compound & space group & case & functional & largest long-lived d-shell local moment in the paramagnetic state [Bohr magnetons] & highest instantaneous on-site magnetic moment of the d electrons [Bohr magnetons] & quasiparticle mass enhancement \\
\hline
FeB-type SiTi & - & - & PBEsol+DMFT & 0.073 & 1.638 & 1.138 \\
CrWZr10 & P-1 & -0.8% biaxial strain parallel to (001) & PBEsol+DMFT & 0.800 & 2.131 & 1.098 \\
Ni3AuSn2 & P6/mmm & - & PBEsol+DMFT & 0.103 & 0.973 & 1.417 \\
Ni3Sb & P6_3/mmc & - & PBEsol+DMFT & 0.083 & 0.975 & 1.506 \\